DFT results

a 5-layer stack of WS2 in AbA BcB CbC BcB AbA stacking, sites lettered from the bottom, anions in capitals
functional: r2SCAN+rVV10
separation of the closest atomic planes of layers 1 and 2 (numbered bottom to top): 3.127 Å
separation of the closest atomic planes of layers 2 and 3 (numbered bottom to top): 3.126 Å
separation of the closest atomic planes of layers 3 and 4 (numbered bottom to top): 3.126 Å
separation of the closest atomic planes of layers 4 and 5 (numbered bottom to top): 3.127 Å

5-layer stack of BN in Ab Bc Ab Ba Ab stacking, stacking sequence read from the bottom up, capital letters denote anions
functional: optB86b-vdW
remark: not checked against measurements
separation of the closest atomic planes of layers 1 and 2 (numbered bottom to top): 3.258 Å
separation of the closest atomic planes of layers 2 and 3 (numbered bottom to top): 3.246 Å
separation of the closest atomic planes of layers 3 and 4 (numbered bottom to top): 3.259 Å
separation of the closest atomic planes of layers 4 and 5 (numbered bottom to top): 3.270 Å